{"compound": "Pnma NiGe(011) on Pmc21 InGaN2(110) [wurtzite (10-10)]", "method": "r²SCAN+rVV10 with HSE06 band edges", "remark": "this method failed a lab check: a barrier's change between two metals on one substrate", "E_c − E_F at the interface [eV]": -0.132, "E_F − E_v at the interface [eV]": 1.73}